{"formula": "TiVGeC", "sg": "P-3m1", "case": "(10-10) surface", "xc": "BEEF-vdW, on RPBE's structures", "adsorption energy ΔE_H calculated with the BEEF-vdW functional [eV]": 0.28, "E_ads of OH (BEEF-vdW) [eV]": -0.98, "difference in adsorption energies (H minus OH) at the BEEF-vdW level [eV]": 1.27}